Crystal & Symmetry & Case & Theory & Remark & Surface energy [J/m2] \\
\hline
(10-10)-oriented KSrSb surface & P63/mmc, hexagonal & 15.0-Å-thick slab & GGA-PBEsol & - & 0.88 \\
ZrFeSb & P63mc & (11-20) surface, 10.8 Å film & r2SCAN+rVV10 & - & 1.57 \\
(001)-oriented NaCl-type NdP surface & - & 5.8-Å-thick slab & GGA-PBEsol & - & 0.77 \\
La2AgSi & P21/m & (010) surface, 4.4 Å film & r²SCAN & - & 0.83 \\
(100)-oriented FePt2Ni surface & I-4m2, tetragonal & 3.7-Å-thick slab & GGA-PBEsol & - & 2.35 \\
(010)-oriented InAlBSb3 surface & Imm2, orthorhombic & 8.3-Å-thick slab & r²SCAN & - & 0.50 \\
(100)-oriented BaPtIn3 surface & I4mm, tetragonal & 9.5-Å-thick slab & rev-vdW-DF2 & doubtful: it includes the strain energy of another functional's geometry & 0.76 \\
(110)-oriented MnCo4 surface & I4/m, tetragonal & 11.6-Å-thick slab & PET-OMat-S (machine-learned potential) & - & 2.75 \\